Q: What does GGA-PBEsol give for the point defect Vac_Cs^0 in CsNa2SbSe4 (#121) (32-atom supercell) (remark: doubtful: the moment doesn't fit the electron count, so bands are partly filled on this k-mesh)?
A: The calculated widest DOS gap near the Fermi level E_F is 1.521 eV and the calculated HOMO-LUMO gap is 0.000 eV.